| crystal | symmetry | theory | λep⟨(ħω)²⟩ with the r²SCAN functional [meV²] | ω_log (r2SCAN) [meV] |
|---|---|---|---|---|
| Sb5Sc6Se | C2/m | DFT (r2SCAN) | 69 | 19.4 |
| AlC2TaTi2 | P63/mmc | DFT (r2SCAN) | 432 | 30.9 |